Computed values

Crystal & Space group & Case & Method & Remark & Surface energy σ [J/m²] \\
\hline
Al$_2$InB$_2$As$_5$(010) surface & Cm, #8 & film thickness 7.5 Å & HSE06 hybrid DFT & - & 0.63 \\
GaBa$_5$(110) surface & P4/mmm, #123 & film thickness 5.8 Å & r2SCAN meta-GGA & - & 0.34 \\
BaAu2BiSb & P4/nmm & (100) surface, 9.9 Å film & r2SCAN+rVV10 & doubtful: it includes the strain energy of another functional's geometry & 0.68 \\
Rh$_2$BaGeP(100) surface & I4mm, #107 & film thickness 4.0 Å & PET-OMat-S (machine-learned potential) & - & 1.05 \\
Ga$_5$N$_2$P$_2$As(100) surface & Imm2, #44 & film thickness 5.5 Å & GAM & doubtful: it includes the strain energy of another functional's geometry & 0.74 \\
SnCrO$_4$(100) surface & I$\bar{4}$m2, #119 & film thickness 3.8 Å & r2SCAN+rVV10 & doubtful: it includes the strain energy of another functional's geometry & 0.96 \\
SnZr$_8$(110) surface & I4/mmm, #139 & film thickness 20.4 Å & DFT-LDA & doubtful: it includes the strain energy of another functional's geometry & 1.92 \\
Rh3PtAl4 & P4/mmm & (110) surface, 10.4 Å film & DFT (PBEsol) & - & 1.91 \\
anticotunnite magnesium silicide(010) surface & - & film thickness 8.3 Å & vdW-DF2 & doubtful: it includes the strain energy of another functional's geometry & 0.67 \\
CaZrP & P4/nmm & (100) surface, 14.4 Å film & PET-OMAD-S (machine-learned potential) & - & 1.15 \\
Sn$_4$PbSe$_5$(100) surface & C2/m, #12 & film thickness 6.1 Å & LAK & doubtful: it includes the strain energy of another functional's geometry & 0.18 \\
Ga$_3$Co$_4$Hf$_2$(010) surface & C2/m, #12 & film thickness 6.4 Å & DFT (PBEsol) & - & 1.79 \\
InMnI3 & C2/m & (110) surface, 8.5 Å film & optB88-vdW & not the ground state; doubtful: it includes the strain energy of another functional's geometry & 0.22 \\
LaCu2F6 & C2/m & (110) surface, 7.4 Å film & r2SCAN meta-GGA & - & 0.33 \\
LuNaSe$_2$(11$\bar{2}$0) surface & R$\bar{3}$m, #166 & film thickness 10.0 Å & AM05 & doubtful: it includes the strain energy of another functional's geometry & 0.79 \\
Ni$_8$Co$_4$Fe(100) surface & C2/m, #12 & film thickness 3.9 Å & HSE06 hybrid DFT & doubtful: it includes the strain energy of another functional's geometry & 2.00 \\
simple cubic polonium(311) surface & - & film thickness 11.9 Å & r2SCAN meta-GGA & - & 0.25 \\
Zn3Se2Te & Cc & (010) surface, 18.4 Å film & r2SCAN+D4 & - & 0.45 \\
Sn$_2$Nb(100) surface & I4/mmm, #139 & film thickness 9.1 Å & r2SCAN meta-GGA & - & 1.58 \\
rocksalt neptunium monoselenide(110) surface & - & film thickness 10.1 Å & DFT-LDA & doubtful: it includes the strain energy of another functional's geometry & 1.47 \\
AlFeMnMo(110) surface & F$\bar{4}$3m, #216 & film thickness 6.1 Å & DFT (PBEsol) & - & 2.79 \\
CrNb$_3$(110) surface & Fm$\bar{3}$m, #225 & film thickness 4.5 Å & HISS & doubtful: it includes the strain energy of another functional's geometry & 2.45 \\
orthorhombic rhodium germanide(001) surface & - & film thickness 12.9 Å & DFT-LDA & doubtful: it includes the strain energy of another functional's geometry & 1.91 \\
MnCuSrTe$_3$(010) surface & P2$_1$/m, #11 & film thickness 8.3 Å & r2SCAN+rVV10 & doubtful: it includes the strain energy of another functional's geometry & 0.51 \\
HgAg$_2$GeSe$_2$Te$_2$(110) surface & Fmm2, #42 & film thickness 15.3 Å & PET-OMAD-S (machine-learned potential) & - & 0.23 \\
PdIr$_2$Si$_2$(100) surface & P4/mbm, #127 & film thickness 7.0 Å & SevenNet-0 (machine-learned potential) & - & 1.08 \\
Al$_2$CuPd$_6$(001) surface & Fmmm, #69 & film thickness 12.1 Å & PET-MAD-S 1.6 (machine-learned potential) & - & 1.64 \\
GaCuMn(11$\bar{2}$0) surface & P$\bar{6}$m2, #187 & film thickness 10.2 Å & BEEF-vdW & doubtful: it includes the strain energy of another functional's geometry & 1.34 \\
BaS3 & Aea2 & (100) surface, 10.3 Å film & r2SCAN+D4 & - & 0.37 \\
Ag$_4$Au$_5$Ge(110) surface & P4/mmm, #123 & film thickness 8.2 Å & SevenNet-l3i5 (machine-learned potential) & - & 0.75 \\
SnZrO$_4$(001) surface & C2/c, #15 & film thickness 7.6 Å & DFT-LDA & doubtful: it includes the strain energy of another functional's geometry & 1.46 \\
Ta3NbMo2 & P4/mmm & (110) surface, 4.5 Å film & r2SCAN+SOC & doubtful: it includes the strain energy of another functional's geometry & 2.74 \\